Calculated properties

Calculations on AuCuZn₂ [No. 59] (under biaxial strain of -2.4% in the (001) plane, other dimensions fixed) with DFT-HSE06 yield a density of states within about 0.2 eV of the Fermi energy of 0.203 states/eV per atom.

Calculations on Au2CuAs [P4/mmm] with DFT-HSE06 yield a density of states within about 0.2 eV of the Fermi energy of 0.249 states/eV per atom.

Calculations on ordered LuSe₀.₈S₀.₂ [No. 139] with SOGGA11 yield a density of states within about 0.2 eV of the Fermi energy of 0.463 states/eV per atom.

With DFT-r2SCAN, we obtain for ordered In₀.₇₅Ga₀.₂₅Sn [No. 65] (remark: doubtful: the k-mesh, or the interpolation on it, may be too coarse) a density of states within about 0.2 eV of the Fermi energy of 0.473 states/eV per atom.

With OFR2, we obtain for Ti₃Sn [No. 63] ((001) plane strained biaxially by -3%) a density of states within about 0.2 eV of the Fermi energy of 0.926 states/eV per atom, an energy relative to the unstrained structure of 27.95 meV atom⁻¹ and an average in-plane stress (tensile positive) of -8.772 GPa.

With DFT-PBEsol, we obtain for CoCuAuNi₂ [No. 99] (under biaxial strain of +1.6% in the (001) plane, other dimensions fixed) a density of states within about 0.2 eV of the Fermi energy of 1.024 states/eV per atom, a spin polarization near EF of -57.57 %, a largest atomic spin magnetic moment of 1.829 Bohr magnetons, an energy relative to the unstrained structure of 7.983 meV atom⁻¹ and an average in-plane stress (tensile positive) of 6.272 GPa.

Calculations on SrCuSn [No. 194] with rev-vdW-DF2 yield a density of states within about 0.2 eV of the Fermi energy of 0.897 states/eV per atom.

Calculations on Ba₂CoAgN [No. 123] with DFT-PBEsol yield a density of states within about 0.2 eV of the Fermi energy of 0.461 states/eV per atom.